MnFeP2 (Cc, No. 9) by r2SCAN meta-GGA (remark: doubtful: it includes the strain energy of another functional's geometry) -> energy relative to the Pmn21 order -38.51 meV/atom
MgZn3O4 (Pmc21, No. 26), Pmc21 atomic arrangement with 33% mixed pairs by PBE+D3 (remark: doubtful: it includes the strain energy of another functional's geometry) -> energy relative to the Pmn21 order -0.756 meV/atom